At the r2SCAN level, orthorhombic AlAu₂Ca [Pnma, No. 62] shows a formation energy of -0.74 eV/atom.
At the r2SCAN level, Cu2CdGeTeS3 [Cm] shows a formation energy of -0.42 eV/atom.
Measurements on KHgCl3 (phase not stated) find a formation enthalpy of -671.1 kJ/mol. According to r²SCAN+rVV10, KHgCl3 [Pnma] has a formation energy of -1.41 eV/atom.
According to r2SCAN, 1T-hafnium(IV) telluride has a formation energy of -0.99 eV/atom.